{"formula": "RuAsTe", "sg": "P2₁/c", "case": "600 K", "xc": "DFT (r2SCAN)", "median free path (heat carriers) [nm]": 39, "median speed (heat carriers) [km/s]": 2.8, "median lifetime (heat carriers) [ps]": 14}
{"formula": "MoSnInO₆", "sg": "P4₂nm", "case": "600 K", "xc": "r2SCAN+U", "median free path (heat carriers) [nm]": 23, "median speed (heat carriers) [km/s]": 3.6, "median lifetime (heat carriers) [ps]": 5.8}
{"formula": "TiV2O6", "sg": "Cm", "case": "at 300 K", "xc": "r2SCAN+U", "median free path (heat carriers) [nm]": 58, "median speed (heat carriers) [km/s]": 3.9, "median lifetime (heat carriers) [ps]": 11}
{"formula": "Ba2Ru3O10", "sg": "C2/m", "case": "at 600 K", "xc": "DFT (r2SCAN)", "median free path (heat carriers) [nm]": 4.0, "median speed (heat carriers) [km/s]": 2.3, "median lifetime (heat carriers) [ps]": 1.8}